Simulation summary

SCAN+rVV10 predicts that a substitutional Fe impurity at the Cu site in chalcopyrite copper aluminum disulfide (1 in 8) (remark: doubtful: it includes the strain energy of another functional's geometry) has a substitution energy of 0.74 eV.